{"formula": "diamond (C)", "case": "W_C defect, charge -1, spin 1/2, about D2d symmetry, nucleus: C with 3 C at 1.50 Å and 1 W at 1.86 Å, 1.86 Å from the atom with the most spin, mean of 4 alike", "xc": "DFT-HSE06", "isotropic HFCC for ¹³C [MHz]": -14.4, "b(¹³C) (where A∥ = a + 2b) [MHz]": 0.57, "local spin population from Voronoi analysis [electrons]": 0.025, "l = 0 projected spin population in the atom's PAW sphere [electrons]": -0.002, "spin-up minus spin-down p occupation in the atom's PAW sphere [electrons]": -0.012}
{"formula": "zinc-blende SiC", "case": "Mg_Si defect, 3C polytype, charge -1, spin 1/2, about C3v symmetry, nucleus: C with 3 Si at 1.86 Å and 1 Mg at 2.20 Å, with the most spin", "xc": "DFT-HSE06", "isotropic HFCC for ¹³C [MHz]": 50.7, "b(¹³C) (where A∥ = a + 2b) [MHz]": 53.1, "local spin population from Voronoi analysis [electrons]": 0.564, "l = 0 projected spin population in the atom's PAW sphere [electrons]": 0.017, "spin-up minus spin-down p occupation in the atom's PAW sphere [electrons]": 0.299}